Simulation summary

In experiments on unstrained NiPt (disordered, Fm-3m), the saturation moment per atom is 0.25 μB (disordered, vibrating sample magnetometer). NiPt in R-3m (+4.5% shear strain between [0001] and [11-20]) was studied in DFT-PBEsol, where its net spin moment equals 0.50 Bohr magnetons per atom. Sr3Ti2CrO9 in Cmmm was studied in PBE+U, where its net spin moment equals 0.14 Bohr magnetons per atom. Within LDA (VWN), TaCo intermetallic in Pm-3m is found to have a net spin moment of 0.00 Bohr magnetons per atom. Measurements on BiFeO3 (perovskite) find a saturation moment per atom of 0.01 μB (in a saturating field, 5 K, weak ferromagnetism of canted antiferromagnet, epitaxial film, SQUID magnetometry). BiFeO3 (bismuth iron oxide) in R3c (-1.5% biaxial (0001) strain at constant perpendicular cell length) was studied in DFT-r2SCAN (remark: not the ground state), where its net spin moment equals 0.90 Bohr magnetons per atom. Within DFT-PBEsol, BaMn2P2 (barium manganese phosphide) in P-3m1 is found to have a net spin moment of 0.72 Bohr magnetons per atom. Within mBJ, HfTiNb2O8 (hafnium titanium niobium oxide) in I-42m is found to have a net spin moment of 0.17 Bohr magnetons per atom. Fe2Pt3Pd3 intermetallic in P4mm was studied in DFT-PBEsol, where its net spin moment equals 1.05 Bohr magnetons per atom. Within revPBE, BaCaFeNbO6 in F-43m is found to have a net spin moment of 0.50 Bohr magnetons per atom. Within DFT-PBE, Sr13Co2Al12 in C2/m is found to have a net spin moment of 0.05 Bohr magnetons per atom. Within DFT-PBE, Mn2Al8Ge in P21/c is found to have a net spin moment of 0.00 Bohr magnetons per atom. Ge2VSbTe5 in P3m1 (uniaxially strained by +0.5% along [11-20]) was studied in DFT (LDA), where its net spin moment equals 0.23 Bohr magnetons per atom. Within DFT (LDA), CaZnFe4O8 (calcium zinc iron oxide) in R3m is found to have a net spin moment of 0.57 Bohr magnetons per atom. RuCo5 intermetallic in P2/m (under uniaxial strain of +1% in the [010] direction, other dimensions fixed) was studied in DFT-PBE, where its net spin moment equals 1.41 Bohr magnetons per atom. Within DFT-PBE, Co3Cu3Cd2N2 (cobalt copper cadmium nitride) in P-4m2 is found to have a net spin moment of 0.22 Bohr magnetons per atom. Within DFT-r2SCAN, CuIn2SnO6 (copper indium tin oxide) in P-6m2 (under 20 GPa pressure) is found to have a net spin moment of 0.12 Bohr magnetons per atom. VMoCl6 (vanadium molybdenum chloride) in P-31m (in the unit cell of VMoBr6) was studied in rVV10, where its net spin moment equals 0.52 Bohr magnetons per atom. MnFe5 in P-3m1 (-0.75% biaxial strain in the (0001) plane) was studied in DFT-r2SCAN, where its net spin moment equals 2.02 Bohr magnetons per atom. Measurements on Ni0.75Pt0.25 (alloy) find a saturation moment per atom of 0.44 μB. Within DFT-PBEsol, PtNi3 intermetallic in Cmmm is found to have a net spin moment of 0.54 Bohr magnetons per atom. WVS2Se2 in P3m1 (-1% equibiaxial strain in (0001)) was studied in PBE+D3(BJ), where its net spin moment equals 0.13 Bohr magnetons per atom. A sheet of MnFeI4 was studied in DFT-PBEsol (remark: not the ground state), where its net spin moment equals 1.50 Bohr magnetons per atom. Within DFT-PBE, LiMnAs (lithium manganese arsenide) in P4/nmm is found to have a net spin moment of 0.54 Bohr magnetons per atom. Fe2Cu9Bi2Sb in Amm2 was studied in DFT-PBE, where its net spin moment equals 0.00 Bohr magnetons per atom. Within DFT-PBE, Cr2MoN3 (chromium molybdenum nitride) in Immm is found to have a net spin moment of 0.75 Bohr magnetons per atom. MnFeCo intermetallic in P3m1 was studied in vdW-DF-cx, where its net spin moment equals 0.06 Bohr magnetons per atom.